Simulation summary

With r²SCAN, we obtain for Ga substituting for Si at the (110) antiphase boundary in C1 Si1 [F-43m, no. 216] (after sliding sideways from the ideal structure, charge -1) a distance from Ga to its nearest atom (on the site nearest the fault plane) of 1.982 Å and a distance from Ga to its nearest atom (far from the fault) of 1.995 Å.

Calculations on an interstitial Ga atom in amorphous SiOC with 9% C and no H (charge +3, mean over cells' lowest sites) with r²SCAN (remark: this method missed its lab check; the glass is a bond-switching model) yield a distance from Ga to its nearest atom of 1.92 Å.

Calculations on substitutional Ga on the Si site at the 90° Shockley partial dislocation in Si [Fd-3m, no. 227] (Burgers vector 1/6⟨112⟩, line along ⟨110⟩, glide plane (111), core structure: glide set, with the double-period reconstruction, one defect per 15.4 Å of line) with r²SCAN yield a distance from Ga to its nearest atom (in the bulk, charge -1) of 2.38 Å and a Löwdin charge of Ga (in the bulk, charge -1) of -0.26 e.

Calculations on one extra Ga atom in phosphosilicate glass whose P:Si atomic ratio is 1:8 (charge +3, mean over cells' lowest sites) with r²SCAN (remark: this method missed its lab check; the glass is a bond-switching model) yield a distance from Ga to its nearest atom of 1.78 Å.

With r²SCAN, we obtain for Ga interstitial in a-Al2O3 (charge +1, mean over cells' lowest sites) (remark: this method missed its lab check; a learned potential made the glass) a distance from Ga to its nearest atom of 1.97 Å.

With r²SCAN, we obtain for Ga on Al's site at the threading screw (c-type) dislocation in AlN [P63mc] (Burgers vector [0001], line along [0001], lowest core structure found, one defect per 10.0 Å of line) a distance from Ga to its nearest atom (in the bulk, charge 0) of 1.94 Å, a Löwdin charge of Ga (in the bulk, charge 0) of 0.85 e and a relaxation volume (in the bulk, charge 0) of 1.9 Å³.

Calculations on an extra Ga atom in amorphous SiO2 of ordinary density, built by bond switching (charge +1, mean over cells' lowest sites) with r²SCAN (remark: this method missed its lab check; the glass is a bond-switching model) yield a distance from Ga to its nearest atom of 2.51 Å.